Computed values

A15 IrTi₃ in No. 223, substitutional hafnium impurity at the titanium site, 16.7% Hf; PBEsol; mean dopant-site bond length (CN = 14): 2.919 Å; per-atom volume change ΔV/V0: 4.045 %